Calculated properties

| formula | symmetry | system | functional | result |
|---|---|---|---|---|
| NaYO₂ | P6₃/mmc, no. 194 | ε_[11-20] = +2%, uniaxial | DFT-LDA | frequency of the lowest Γ-point optical mode (negative values denote imaginary frequencies) 35.44 1/cm; average high-frequency dielectric constant 3.639; polarization-averaged long-wavelength refractive index 1.907 |
| B5N2P2As | R3m | - | MACE-MPA-0 (machine-learned potential) | frequency of the lowest Γ-point optical mode (negative values denote imaginary frequencies) 120.4 1/cm |
| Ge3Si5 | R3m | +1.6% uniaxial strain along [0001] | DFT (PBEsol) | frequency of the lowest Γ-point optical mode (negative values denote imaginary frequencies) 59.23 1/cm |
| CuAu2Zn | P4/mmm | - | DFT (PBEsol) | frequency of the lowest Γ-point optical mode (negative values denote imaginary frequencies) 70.24 1/cm |
| Mn₂AlGe | I4mm, no. 107 | ε_[110] = -1%, uniaxial | SevenNet-l3i5 (machine-learned potential) | frequency of the lowest Γ-point optical mode (negative values denote imaginary frequencies) 82.34 1/cm |
| Be₃ZnS₃Se | R3m, no. 160 | - | BEEF-vdW | frequency of the lowest Γ-point optical mode (negative values denote imaginary frequencies) 52.52 1/cm |
| Ga2Al2As2PSb | P2 | - | GFN1-xTB (tight binding) | frequency of the lowest Γ-point optical mode (negative values denote imaginary frequencies) 47.73 1/cm |
| PbBi₂SnO₆ | R3, no. 146 | - | MACE-MPA-0+D3(BJ) (machine-learned potential) | frequency of the lowest Γ-point optical mode (negative values denote imaginary frequencies) 75.01 1/cm |
| CaZrN2 | R-3m | - | WC | frequency of the lowest Γ-point optical mode (negative values denote imaginary frequencies) 147.8 1/cm |
| In4N3As | P3m1 | - | DFT (PBEsol) | frequency of the lowest Γ-point optical mode (negative values denote imaginary frequencies) 33.12 1/cm |
| BiP₃S₂Te₄ | R3m, no. 160 | - | rVV10 | frequency of the lowest Γ-point optical mode (negative values denote imaginary frequencies) -154.0 1/cm |
| Ba₄SiGeS₄Se₄ | Pm, no. 6 | ε_[010] = -1.5%, uniaxial | DFT (PBEsol) | frequency of the lowest Γ-point optical mode (negative values denote imaginary frequencies) 47.74 1/cm; average high-frequency dielectric constant 5.679; polarization-averaged long-wavelength refractive index 2.383 |